{"compound": "gas-phase dissociation SnMeI3⁻ → SnMeI2 + I⁻", "method": "ωB97M-V//ωB97X-D3(BJ)", "remark": "not checked against measurements", "E_diss at 0 K [eV]": 1.71}
{"compound": "gas-phase reaction HfCpCl3 + Si(OCH3)(OSiH3)3 → Hf(OSi(OSiH3)3)CpCl2 + CH3Cl", "system": "second reactant: a molecular model of a methoxy group; surface modeled: silica", "method": "ωB97M-V//ωB97X-D3(BJ)", "Eckart tunnelling factor κ at 100 °C for the highest TS": 1.3, "Eckart tunnelling factor κ at 200 °C for the highest TS": 1.2, "Eckart tunnelling factor κ at 300 °C for the highest TS": 1.1, "Eckart tunnelling factor κ at 400 °C for the highest TS": 1.1}
{"compound": "bare Cu(111)", "system": "reaction pyrrole → C4H4N* + H* (by C-H scission), 0.88 nm² cell, gas at 10 Pa", "method": "transition-state theory on rev-vdW-DF2//r2SCAN+rVV10", "remark": "this method missed its lab check on sticking probabilities; assumes that the H is carried off; with estimated vibrations", "log10 of the net rate per site in s⁻¹ at 150 °C, ignoring competing reactions": -7.2, "log10 of the net rate per site in s⁻¹ at 250 °C, ignoring competing reactions": -5.7, "log10 of the net rate per site in s⁻¹ at 350 °C, ignoring competing reactions": -4.6, "log10 of the net rate per site in s⁻¹ at 450 °C, ignoring competing reactions": -3.7}
{"compound": "Hf(OiPr)4 adsorbed on bare W(110)", "system": "coverage 0.67 per nm², intact", "method": "rev-vdW-DF2", "remark": "the same calculation in r2SCAN+rVV10 missed its lab check; counts from the monomer, though the vapour can be largely dimers", "ΔE_ads (negative means binding) [eV]": -3.40}
{"compound": "non-crystalline In–Ga–Zn oxide with [In]:[Ga]:[Zn] = 2:1:3", "system": "Zn atom (bonded to 4 O; 3.87 Å from the defect) at interstitial H (charge -1; as H on metal; nearest metals Ga at 1.7 Å, Zn at 2.0 Å, Zn at 2.4 Å, Zn at 2.8 Å and Zn at 3.2 Å)", "method": "r2SCAN", "remark": "such values missed their lab check; a learned potential made the glass; usually not the lowest form at this charge", "QCC C_Q for Zn-67 [MHz]": -15.8, "quadrupolar asymmetry parameter η_Q": 0.72}
{"compound": "O-precovered Ru(0001) (0.25 ML, hcp sites, 2×2)", "system": "C atom (bonded to 3 H and N; one of 3 alike) of intact adsorbed NMe3, coverage 0.99 per nm²", "method": "r2SCAN ΔSCF on r2SCAN+rVV10 geometries", "remark": "its lab check passed, but had no case like this", "C 1s XPS peak position on a Fermi-referenced binding-energy scale calibrated with one measured line [eV]": 285.31}
{"compound": "an isolated pair of neutral Ti and Te atoms", "system": "lowest electronic state found, relative to the separate atoms", "method": "scalar-relativistic CCSD(T)", "remark": "not checked against measurements", "interaction energy at a separation of 0.25 Å [eV]": 11607.2, "interaction energy at a separation of 0.3 Å [eV]": 7474.5, "interaction energy at a separation of 0.35 Å [eV]": 5044.0, "interaction energy at a separation of 0.4 Å [eV]": 3542.9, "interaction energy at a separation of 0.45 Å [eV]": 2576.8, "interaction energy at a separation of 0.5 Å [eV]": 1916.5}
{"compound": "Ir at an Ta site in a-Ta50N32O18", "system": "mean over sites", "method": "RPBE on r2SCAN geometries", "remark": "not checked against measurements; a learned potential made the glass; some hops end in hardly any well; other atoms move most in some hops; sites were chosen for an easy hop of the host's atom", "vacancy exchange barrier with a neighboring Ta vacancy [eV]": 2.85}
{"compound": "Ge-alloyed polar Pca2₁ Hf0.5Zr0.5O2 with Ge on 3.12% of cation sites", "system": "stress-free, one quasi-random Zr16Hf15GeO64 cell, single domain, axis 1 the long one and 3 along the polarization as counted from fluorite", "method": "PBEsol", "remark": "not checked against measurements", "elastic tensor component C11 [GPa]": 351, "elastic tensor component C22 [GPa]": 379, "elastic tensor component C33 [GPa]": 376, "elastic tensor component C23 [GPa]": 129, "elastic tensor component C13 [GPa]": 108, "elastic tensor component C12 [GPa]": 137}
{"compound": "gas-phase dissociative ionization e⁻ + Ir(C5Me5)(CO) → Ir(C5Me5)⁺ + CO + 2 e⁻", "method": "ωB97M-V//ωB97X-D3(BJ)", "remark": "not checked against measurements; a ground state's spin is unsure", "0 K thermochemical threshold energy [eV]": 8.44}
{"compound": "ScAl", "space_group": "Pm-3m, #221", "system": "Al_i center, Al-Al dumbbell on Al's site, oriented about ⟨1-10⟩", "method": "r2SCAN + dilute-defect thermodynamics", "remark": "not checked against measurements", "apparent defect formation energy at 300 °C, stoichiometric composition [eV]": 3.30, "effective defect formation energy E_f,eff from the local Arrhenius slope of concentration at 300 °C, off-stoichiometric with 0.2 at.% excess Al [eV]": 2.73, "effective defect formation energy E_f,eff from the local Arrhenius slope of concentration at 300 °C, off-stoichiometric with 0.2 at.% excess Sc [eV]": 3.70}
{"compound": "Ca/Hf co-substituted wurtzite Al0.67Sc0.33N with cation-site fractions of 2.08% Ca and 2.08% Hf", "system": "stress-free, one quasi-random Al30Sc16HfCaN48 cell, single domain", "method": "r2SCAN+rVV10", "clamped-ion piezoelectric coefficient e33 [C/m2]": -0.50, "relaxed-ion minus clamped-ion piezoelectric constant e33 [C/m2]": 3.09, "unrelaxed-ion elastic constant C33 [GPa]": 356}
{"compound": "the gas-phase ion-pair formation e⁻ + Rh(acac)(chd) → Rh(acac)⁻ + chd⁺ + e⁻", "system": "acac: acetylacetonato, chd: 1,3-cyclohexadiene", "method": "B2GP-PLYP-D3(BJ)//ωB97X-D3(BJ)", "remark": "not checked against measurements; the double hybrid and the other functionals disagree; a ground state's spin is unsure", "0 K thermochemical threshold energy [eV]": 11.17}
{"compound": "zinc-blende boron arsenide", "system": "Mo_B center, charge -1, no free-carrier scattering, 1e20 defects/cm³", "method": "HSE06 (partly with r2SCAN force constants) + T-matrix and Boltzmann transport", "remark": "the same calculation in r2SCAN missed its lab check on dopants that give free carriers; from a small supercell, whose images affect the defect strongly", "mode-averaged phonon scattering rate at 1.5 THz due solely to defect-induced mass disorder [ns⁻¹]": 0.33, "mode-averaged phonon scattering rate at 2 THz due solely to defect-induced mass disorder [ns⁻¹]": 1.3, "mode-averaged phonon scattering rate at 3 THz due solely to defect-induced mass disorder [ns⁻¹]": 14, "mode-averaged phonon scattering rate at 4 THz due solely to defect-induced mass disorder [ns⁻¹]": 93, "mode-averaged phonon scattering rate at 6 THz due solely to defect-induced mass disorder [ns⁻¹]": 32, "mode-averaged phonon scattering rate at 8 THz due solely to defect-induced mass disorder [ns⁻¹]": 30}
{"compound": "Mo vacancy on Al/Mo-terminated A15 Mo3Al(100)", "system": "ideal cut, lowest-energy termination", "method": "r2SCAN + transition-state theory with r2SCAN vibrations", "remark": "this method missed its lab check on pure metals' adatoms; a lower path may exist; may include the magnetism of the slab's underside; uses lower magnetic states in which it wasn't relaxed; this ideal face wouldn't be stable in equilibrium", "defect diffusion coefficient at 300 °C along the slower of two perpendicular surface axes (log10 of the value in cm²/s)": -26.7, "log10 of the smaller surface mass-transport diffusivity δD (cm³/s) of two orthogonal in-plane directions, at 100 °C for a crystal of stoichiometric composition": -62.4, "log10 of the smaller surface mass-transport diffusivity δD (cm³/s) of two orthogonal in-plane directions, at 300 °C for a crystal of stoichiometric composition": -43.7, "log10 of the smaller surface mass-transport diffusivity δD (cm³/s) of two orthogonal in-plane directions, at 400 °C for a crystal of stoichiometric composition": -38.5}
{"compound": "amorphous InGaZnO4 (cooled at 3 K/ps)", "system": "O atom (bonded to 1 In and 2 Ga; 3.10 Å from the defect) at an O vacancy (charge +2; the missing O was bonded to 1 In, 1 Ga and 1 Zn; nearest metals Zn at 2.3 Å, Zn at 2.8 Å, Ga at 3.0 Å, Ga at 3.0 Å and In at 3.2 Å)", "method": "r2SCAN", "remark": "not checked against measurements; a learned potential made the glass; without the cell's charged background, about 0.2 eV higher per unit of positive charge; with the core hole its sign may differ", "initial-state contribution to the O 1s binding energy shift from the average over O atoms in the defect-free film [eV]": 0.41, "initial-state chemical shift of the O 1s XPS binding energy from the same atom's defect-free value [eV]": 0.16}
{"compound": "In-Ga-O in the amorphous phase (In:Ga at. ratio 1:1)", "system": "O atom (neighbours In at 2.10 Å (which has 7 O), In at 2.10 Å (5 O), In at 2.17 Å (4 O), In at 2.28 Å (7 O); 2.95 Å from the defect) at an O vacancy (charge +1; the missing O was bonded to 3 In and 1 Ga; nearest metals Ga at 2.1 Å, In at 2.1 Å, In at 2.3 Å, In at 2.5 Å and Ga at 3.3 Å)", "method": "r2SCAN", "remark": "a learned potential made the glass; this form is never the stable one in HSE06", "s-like net spin within the atom's PAW radius [electrons]": 0.007, "p-projected spin density integrated over the atomic PAW sphere [electrons]": 0.054}
{"compound": "Ge–O bond cleavage in Ge(OH)2F-OSiH3 (a cluster model of SiGe oxide) by HF and H3O⁺ in aqueous solution", "system": "3 further explicit waters, etchant at 1 mol/L, its parts already together, associative path", "method": "ωB97M-V/SMD//B3LYP-D4", "remark": "this method missed its lab check; the change with temperature is unreliable", "activation free energy at 80 °C (largest rise from the reactants or any earlier minimum) [kJ/mol]": 42.3, "decadic logarithm of the Eyring–Polanyi rate per bond in s⁻¹ at 80 °C with the pre-formed etchant complex at 1 mol dm⁻³": 6.6}
{"compound": "TS of the ligand exchange SiBr4(g) + SiH2Cl2(g) → SiBr3Cl(g) + SiH2BrCl(g)", "system": "singlet path", "method": "ωB97X-D3(BJ)", "magnitude of the imaginary vibrational frequency [cm-1]": 122, "sum of Hirshfeld charges on the atoms of the first reactant [e]": 0.15}
{"compound": "Q³ α-cristobalite SiO2(101) surface (4.9 SiOH nm⁻²)", "system": "band of the O-H stretch of weakly hydrogen-bonded OH bonded to Si (one mode per cell) at the reacting site before the step O-H* + GaMe3 → O-GaMe2* + CH4, 1.6 nm² cell", "method": "r2SCAN+rVV10", "average length of the stretching bonds [Å]": 0.968, "Cartesian interatomic force constant along the bond [eV/Å²]": 47.1, "H···O H-bond distance [Å]": 2.30}
{"compound": "wurtzite AlN", "space_group": "P63mc", "system": "interstitial Ga, in the lowest form on its migration path", "method": "PBEsol", "remark": "a rival form or path lies close; not checked against measurements", "lowest eigenvalue of the elastic dipole tensor in charge state +1, with the Fermi level at the VBM (positive for lattice expansion) [eV]": 9.1, "P_2 (principal elastic dipole components ordered P_1 ≤ P_2 ≤ P_3, positive = expansive), q = +1, E_F = E_VBM [eV]": 16.6, "highest principal component of the elastic dipole tensor, P_max (charge state +1, Fermi level at the valence band maximum, positive for expansion of the host) [eV]": 36.6}
{"compound": "In2O3 in the amorphous phase", "system": "O atom (bonded to 4 In at 2.18 to 2.28 Å), defect-free, quenched sample 2", "method": "HSE06 on r2SCAN geometries", "remark": "such values missed their lab check; a learned potential made the glass", "C_Q(¹⁷O) [MHz]": 1.03}
{"compound": "R3m-phase InGaZnO4 doped on the Ga site at Zr/(Zr + Ga) = 11.1 at.% (1.4×10²¹ Zr atoms/cm³)", "system": "crystal with Ga and Zn in separate layers, periodic array of neutral dopants, at the undoped r2SCAN lattice, no spin-orbit coupling", "method": "TASK on r2SCAN geometries", "remark": "the same calculation in HSE06 missed its lab check", "shift of the absorption onset to higher energy on filling the rigid bands of the undoped host with as many electrons [eV]": 1.265, "optical mass for the same number of electrons added to the frozen bands of the undoped host [m_0]": 0.476, "rigid-band unscreened plasma energy of the pristine host at equal electron density [eV]": 1.99}
{"compound": "amorphous Ga2O3", "system": "Ga atom (neighbours O at 1.88, 1.88, 1.91, 2.02 and 2.12 Å; nearest metal Ga at 2.98 Å; 2.51 Å from the defect) at interstitial H (charge 0; as H on metal; nearest metals Ga at 1.8 Å, Ga at 2.5 Å, Ga at 2.5 Å, Ga at 2.8 Å and Ga at 3.0 Å)", "method": "r2SCAN", "remark": "a learned potential made the glass; this method's Ga and In couplings were 30 to 70% too small in two measured radicals; the isotropic part lacks core polarization; this form is never the stable one in HSE06", "isotropic ⁶⁹Ga hyperfine interaction A_iso [MHz]": -34.9, "principal hyperfine parameter A_ii(⁶⁹Ga), smallest by absolute value [MHz]": -33.8, "principal ⁶⁹Ga HFCC (middle in magnitude) [MHz]": -35.0, "largest-magnitude principal value of the ⁶⁹Ga hyperfine tensor [MHz]": -35.8}